First-principles data

When the (101) surface of La2Hf2O5Se2 in I4/mmm (8.0 Å film) is calculated with r2SCAN meta-GGA, the electron affinity (EA) is 1.99 eV.
When the (100) surface of PdAg5 in Cmmm (8.1 Å film) is calculated with r2SCAN+SOC, the work function φ is 4.37 eV.
When Ag$_2$MnF$_5$ in #15 is calculated with DFT-LDA, the maximum local spin moment is 3.820 μB.
When Zn$_3$NiO$_4$ in #65 is calculated with HSE06 hybrid DFT (remark: not the ground state), the G$_{Hill}$ is 81.58 GPa, the isotropic Young's modulus in the Voigt–Reuss–Hill (VRH) scheme is 214.6 GPa, the maximum local spin moment is 1.737 μB, the Hill-averaged Poisson ratio is 0.315, the polycrystalline longitudinal sound velocity is 6.626 km/s and the polycrystalline transverse sound velocity is 3.441 km/s.
We ran r2SCAN+rVV10 on a neutral Co-on-Ge antisite in Co7Ge in Pmm2 (32-atom cell) and found that its density of states within about 0.4 eV of the Fermi energy is 0.806 states/eV per atom, its spin polarisation near the Fermi level is -63.74 %, its total magnetization of the cell is 49.7 μB and its maximum local spin moment is 1.886 μB.
When a 2D slab of 4H-PbI$_2$ (layer count 3) is calculated with r2SCAN+D3(BJ), the avg. NN distance r$_{NN}$ is 3.243 Å, the out-of-plane distance between the outermost atoms is 17.90 Å and the average interlayer distance d is 7.076 Å.
We ran HSE06 hybrid DFT on the BaGa$_4$ (100) surface in #139 (9.1 Å thick film) (remark: doubtful: it includes the strain energy of another functional's geometry) and found that its surface energy is 0.74 J m-2.
When LaIr$_2$Ge$_2$ in #129 is calculated with SOGGA, the density of states within about 0.4 eV of the Fermi energy is 0.549 states/eV per atom.